Computed values

Compound  Symmetry  Case  Functional  Remark  Result
Nb2TiRe  P2/m  +2.4% biaxial strain in the (001) plane  GGA-PBE  -  mean density of states in a window of roughly ±0.2 eV centred on E_F 0.998 states/eV per atom; strain energy E_s 16.43 meV atom⁻¹; direction-averaged in-plane stress σ_ip (positive for tension) 6.526 GPa
orthorhombic ordered NbAs₀.₅P₀.₅  Imm2  uniaxially strained by +0.75% along [001]  r²SCAN  doubtful  mean density of states in a window of roughly ±0.2 eV centred on E_F 0.159 states/eV per atom
hexagonal WTiGe  P6̄2m  +1% isotropic strain within the (112̄0) plane  WC  -  mean density of states in a window of roughly ±0.2 eV centred on E_F 0.890 states/eV per atom
corundum vanadium sesquioxide  -  -  LDA  doubtful  mean density of states in a window of roughly ±0.2 eV centred on E_F 0.588 states/eV per atom; electron spin polarization in an energy window around E_F -0.21 %
ZnSnS2  P4mm  -  LDA  doubtful  mean density of states in a window of roughly ±0.2 eV centred on E_F 0.208 states/eV per atom
ReSn2S3Se3  P3m1  -  LDA  -  mean density of states in a window of roughly ±0.2 eV centred on E_F 0.410 states/eV per atom
cubic Pt₂ZrLi  Fm3̄m  2 GPa  r2SCAN+rVV10  -  mean density of states in a window of roughly ±0.2 eV centred on E_F 0.438 states/eV per atom; average v_F 8.148 10⁵ m/s
VNbO4  Cmmm  +1% biaxial strain in the (001) plane  GGA-PBE  -  mean density of states in a window of roughly ±0.2 eV centred on E_F 0.500 states/eV per atom; electron spin polarization in an energy window around E_F 81.27 %; largest local magnetic moment (spin contribution) 1.266 μ_B; strain energy E_s 2.117 meV atom⁻¹; direction-averaged in-plane stress σ_ip (positive for tension) 3.358 GPa